DFT results

Calculations on AlPt5P (space group P4/mmm) with r²SCAN+SOC yield an electronic DOS in a window of about ±0.2 eV centered on the Fermi energy of 0.145 states/eV per atom. Calculations on Hf₃Si (space group No. 221) with rSCAN (remark: doubtful) yield an electronic DOS in a window of about ±0.2 eV centered on the Fermi energy of 0.674 states/eV per atom. With PBEsol, we obtain for Ir₄Ni (space group No. 166) (biaxial ε_∥ = -2%, (0001) plane) an electronic DOS in a window of about ±0.2 eV centered on the Fermi energy of 1.158 states/eV per atom, an E_strain of 28.30 meV atom⁻¹ and an average in-plane stress (σ_xx + σ_yy)/2 (tensile > 0) of -17.66 GPa. With r²SCAN, we obtain for AuSn₂ (space group No. 166) (+1.5% [112̄0]/[0001] shear strain) an electronic DOS in a window of about ±0.2 eV centered on the Fermi energy of 0.478 states/eV per atom, a mean carrier speed at the Fermi energy of 9.842 10⁵ m/s, an E_strain of 0.120 meV atom⁻¹ and a shear stress of 0.081 GPa.